First-principles data

DFT-r2SCAN predicts that a (1 1 0) slab of PbCO2Cl (C2/m, #12) (d_slab = 16.6 Å) has an electron affinity of 3.31 eV.